Simulation summary

Q: What does transition-state theory on rev-vdW-DF2//r²SCAN+rVV10 give for the reaction [C4H10Si]H* + Ru(EtCp)2 → [C4H10Si]Ru(EtCp)* + EtCpH (Ru(EtCp)2 = bis(ethylcyclopentadienyl)ruthenium) at a full inhibitor layer of butylsilane (bound by SiH3(nBu) → SiC4H11* + ½ H2; 5.6 per nm²) on bare TiN(100) (1.78 nm² cell, gas at 10 Pa) (remark: not checked against measurements; from a constrained structure, not a true saddle; other bonds change too; with estimated vibrations)?
A: The log10[k(250 °C)/s⁻¹] for the adsorbed precursor state reacting is -60.3.

Task: estimate the transition-state theory on rev-vdW-DF2//r²SCAN+rVV10 result for the reaction CHO2* + H2O → HCOOH + OH* at a full inhibitor layer of HCOOH (bound by HCOOH + OH* → CHO2* + H2O; 6.7 per nm²) on amorphous HfO2 with 6.7 OH per nm² (1.19 nm² cell, gas at 10 Pa) (remark: r2SCAN+rVV10 missed its lab check on layers' densities and losses; a higher saddle may lie on the way; an unconfirmed saddle; one patch of a glass that a learned potential made; the loss may only thin the layer; with estimated vibrations).
Answer: base-10 logarithm of the per-site net rate in s⁻¹ at 150 °C, assuming no competing reactions -5.3, base-10 logarithm of the per-site net rate in s⁻¹ at 250 °C, assuming no competing reactions -3.6, base-10 logarithm of the per-site net rate in s⁻¹ at 350 °C, assuming no competing reactions -2.5 and base-10 logarithm of the per-site net rate in s⁻¹ at 450 °C, assuming no competing reactions -1.7